DFT results

| Compound | Space group | System | Theory | Density of electronic states g(E) within roughly 0.4 eV on either side of the Fermi level [states/eV per atom] | Spin polarization near EF [%] | Highest spin magnetic moment among all atomic sites [μB] |
|---|---|---|---|---|---|---|
| ScCrO4 | I4_1/amd | FM | SCAN | 0.306 | 99.90 | 1.021 |